Calculated properties

compound; symmetry; case; measured; theory; remark; result
NaCl-type indium(III) phosphide; -; Te_P, substituted fraction x = 1/27; -; r2SCAN; -; substitution energy -0.30 eV
karrooite (MgTi2O5); Cmcm; Na substituting for Mg, 1 in 6; -; r2SCAN; -; "unit-cell parameter a 3.724 Å; unit-cell parameter b 9.811 Å; unit cell dimension c 10.06 Å; mean dopant-site bond length (CN = 6) 2.216 Å; relative variation of the volume per atom 1.183 %"
Cd₄HgS₄Te; Cm; (010) slab, thickness t = 6.3 Å; -; r2SCAN; -; surface energy per unit area 0.39 J/m²
Pd₇Ag₅; Pmm2; V_Ag[0] (next to 6 Ag and 6 Pd), 36-atom supercell; -; r2SCAN; -; "mean outward displacement of first-shell atoms from the defect site -0.044 Å; maximum change in position of a host atom 0.055 Å"
BaMg₂AgSi; I4mm; Si_Mg[0], 25-atom supercell; -; PBEsol; -; average DOS within approximately ±0.4 eV of the Fermi level 0.430 states/eV per atom
KNiIrCl6; P312; neutral H interstitial, 27-atom cell; -; r2SCAN; -; "total spin moment per cell 5 μB; maximum spin magnetic moment on a single atom 1.582 μB"
TaTi2Sn2Se10; P3m1; neutral Ti vacancy (site 1 of 2), 45-atom cell, from the pure elements; -; r²SCAN+D3(BJ); -; formation energy 5.27 eV
thortveitite-type In2Ge2O7; C2/m; Ni substituting for In, 1 in 6; undoped In2Ge2O7 (C2/m): band gap = 4.43 eV; PBEsol; doubtful; computed maximum gap around the Fermi energy 0.658 eV
FeBi₂O₆; P4₂/mnm; -; -; HSE06; -; maximum spin magnetic moment on a single atom 2.107 μB
LiH₂N; -; Ni_Li in a sheet, 25% Ni doping; -; r2SCAN; doubtful: the cell isn't fully relaxed; EA 3.25 eV
MnNi₃Te₃Se; R3m; -; -; MACE-MPA-0 (machine-learned potential); -; "S-wave velocity of the polycrystalline material 1.720 km/s; elastic Debye temperature θ_D 204.1 K"
D019 YAl3; P63/mmc; Ga substituting for Al, 1 in 18; -; LDA; doubtful: it includes the strain energy of another functional's geometry; substitution energy -0.18 eV
half-Heusler HfRhAs; -; (110) slab, thickness t = 8.5 Å; -; PBEsol; -; surface energy per unit area 1.92 J/m²
CuZrP₂; P4/nmm; (100) slab, thickness t = 8.9 Å; -; r2SCAN; -; work function Φ 4.61 eV
sulphur trioxide; P2₁/c; -; -; M06-SX; -; "computed maximum gap around the Fermi energy 8.094 eV; computed energy of the lowest unoccupied state relative to the highest occupied state 8.094 eV"
MgTl₂SiSe₄; I-42m; Bi_Se, substituted fraction x = 1/16; -; PBEsol; -; computed energy of the lowest unoccupied state relative to the highest occupied state 0.000 eV